Computed values

DFT (r2SCAN) gives monoclinic BaPdSr$_{4}$ [C2/c, monoclinic] a nearest-neighbour Sr–Pd distance of 3.04 Å and a nearest-neighbour Ba–Sr distance of 4.34 Å.
hybrid DFT (HSE06) predicts that trigonal BrO$_{8}$PaS$_{2}$ [P$\bar{3}$m1, trigonal] has a calculated E$_{g}$^dir of 2.64 eV, a calculated electronic band gap E$_{g}$ with SOC included of 2.34 eV and a calculated direct band gap with SOC of 2.34 eV.
DFT (r2SCAN) predicts that orthorhombic Al$_{3}$Ga$_{8}$In$_{3}$ [Immm, orthorhombic] has a lightness (L*) of 95, a CIE a* of 0.00, a b* value of 0.00 and a metric chroma C*$_{ab}$ of 0.00.
DFT (r2SCAN) predicts that tetragonal BaKO$_{4}$Ta [I4mm, tetragonal] has an energy above the hull (EAH) of 0.0 meV per atom, a cohesive energy E$_{c}$ of 6.15 eV atom⁻¹, a density of 6.42 g/cc and a heat of formation with spin-orbit effects included of -2.978 eV atom⁻¹.